| Formula | Space group | System | Theory | Remark | Specific surface energy [J/m^2] |
|---|---|---|---|---|---|
| ZrNi2Cu | I4/mmm | (100) surface, 7.6 Å film | r2SCAN+rVV10 | - | 2.43 |
| RhPd5 | #65 | (010) face, 17.4 Å film | rMS-RPBEl | doubtful: it includes the strain energy of another functional's geometry | 1.59 |
| LaCuIrGe2 | #119 | (100) face, 4.2 Å film | rev-vdW-DF2 | doubtful: it includes the strain energy of another functional's geometry | 1.21 |
| ZrTiAg | P4/nmm | (100) surface, 10.4 Å film | hybrid DFT (HSE06) | doubtful: it includes the strain energy of another functional's geometry | 1.85 |
| RhNiZn2 | #225 | (110) face, 4.1 Å film | DFT (LDA) | doubtful: it includes the strain energy of another functional's geometry | 2.00 |
| GaAlNSb | Cc | (010) surface, 11.2 Å film | DFT (PBEsol) | - | 0.66 |
| Pt2NiCu5 | #160 | (11-20) face, 6.6 Å film | DFT (r2SCAN) | - | 1.92 |
| TaNb2Mo3 | #123 | (110) face, 4.5 Å film | DFT (r2SCAN) | - | 2.82 |
| La2Rh2In3 | #12 | (100) face, 9.4 Å film | MACE-MPA-0 (machine-learned potential) | - | 0.82 |
| CoNi5 | #123 | (101) face, 7.1 Å film | hybrid DFT (HSE06) | doubtful: it includes the strain energy of another functional's geometry | 1.56 |
| Pd5Au | C2/m | (010) surface, 4.1 Å film | r2SCAN+SOC | doubtful: it includes the strain energy of another functional's geometry | 1.76 |
| Co3PdNi6 | #11 | (010) face, 3.5 Å film | DFT (r2SCAN) | - | 2.31 |
| Sc6PAs5 | #12 | (010) face, 11.4 Å film | r2SCAN+D3(BJ) | - | 1.70 |
| TiNb5 | #65 | (100) face, 6.9 Å film | PET-MAD-S 1.6 (machine-learned potential) | - | 2.16 |
| BeZn3Te4 | #121 | (100) face, 11.9 Å film | r2SCAN+D3(BJ) | - | 1.06 |
| LaZnSi | #194 | (11-20) face, 8.3 Å film | DFT (PBEsol) | - | 1.42 |
| Ti2ZnAl3 | #194 | (10-10) face, 13.3 Å film | PET-OMAD-S (machine-learned potential) | - | 1.75 |
| TiAgAl2 | #99 | (110) face, 6.3 Å film | DFT (r2SCAN) | - | 1.33 |
| Sc3ZrPd2 | #123 | (110) face, 9.3 Å film | DFT (r2SCAN) | - | 1.29 |
| Ag2CdSiS2Se2 | #42 | (110) face, 11.3 Å film | PET-OMAD-S (machine-learned potential) | - | 0.58 |
| BaCuBi | #187 | (11-20) face, 4.6 Å film | r2SCAN+SOC | - | 0.60 |
| B1 NpTe | - | (110) face, 4.3 Å film | r2SCAN+SOC | doubtful: it includes the strain energy of another functional's geometry | 0.55 |
| CsNaHgTe2 | I-4m2 | (100) surface, 11.9 Å film | SCAN | doubtful: it includes the strain energy of another functional's geometry | 0.26 |
| Ti2PtAl3 | #65 | (010) face, 12.0 Å film | PET-OMAD-S (machine-learned potential) | - | 1.91 |